DFT results

HISS + one-dimensional multiphonon theory with HSE06 coupling predicts that the complex formed by a substitutional P impurity at the Si site and the H interstitial (P_Si–H_i) in β-silicon nitride (total magnetic moment 0 μB for q = +2 and 1 μB for q = +1, metastable configuration at q = +2) (remark: a lower electronic state was found; it has rearranged away from the named sites; one charge is never the lowest (negative U); the pair isn't bound at some charges; the carrier changes its orbital on the way; one vibration describes it poorly; from an extrapolated curve; near or past the s-wave limit, so it only shows fast capture; such values missed their lab check badly, and real capture can be far faster) has a direct multiphonon capture cross-section at 300 K (electron capture at charge +2) of 3.6e-13 cm².
HISS + one-dimensional multiphonon theory with HSE06 coupling predicts that a substitutional As impurity at the O site (As_O) in baddeleyite-type hafnia (O site surrounded by 3 Hf atoms averaging 2.08 Å away, m_tot(q = +1) = 0 μB, m_tot(q = 0) = 1 μB) (remark: it has rearranged away from the named sites; a lower electronic state was found; one charge is never the lowest (negative U); from an extrapolated curve; near or past the s-wave limit, so it only shows fast capture; depends on where the coupling is taken; such values missed their lab check badly, and real capture can be far faster) has a direct multiphonon capture cross-section at 300 K (electron capture at charge +1) of 4.1e-14 cm².
HSE06 + one-dimensional multiphonon theory gives the complex formed by substitutional Pt and substitutional Zn (Pt_Si–Zn_Si) in silicon-I (total magnetization (μB): 0 for q = 0, 1 for q = -1) (remark: from an extrapolated curve; such values missed their lab check badly, and real capture can be far faster) a direct multiphonon capture cross-section at 300 K (electron capture at charge 0) of 3.3e-15 cm², a direct multiphonon capture cross-section at 150 K (electron capture at charge 0) of 4.3e-15 cm², a direct multiphonon capture cross-section at 450 K (electron capture at charge 0) of 2.5e-15 cm², a direct multiphonon capture coefficient at 300 K (electron capture at charge 0) of 6.8e-08 cm³/s and an activation energy of the capture cross-section near 300 K (electron capture at charge 0) of -0.01 eV.
DD-r2SCAN + one-dimensional multiphonon theory with HSE06 coupling gives the complex formed by a substitutional Sc impurity at the Ga site and a missing Ga atom (Sc_Ga–v_Ga) in wurtzite gallium nitride (total magnetization (μB): 1 for q = -2, 0 for q = -3) (remark: from an extrapolated curve; other routes probably dominate; such values missed their lab check badly, and real capture can be far faster) a direct multiphonon capture cross-section at 300 K (hole capture at charge -3) of 2.9e-24 cm².
DD-r2SCAN + one-dimensional multiphonon theory with HSE06 coupling predicts that Tc on Si's site in 4H-SiC [P63mc] (on the quasi-cubic site of Si, net spin 2 μB at charge +1 and 1 μB at charge 0) (remark: other routes probably dominate; depends on where the coupling is taken; such values missed their lab check badly, and real capture can be far faster) has a direct multiphonon capture cross-section at 300 K (electron capture at charge +1) of 1.4e-22 cm².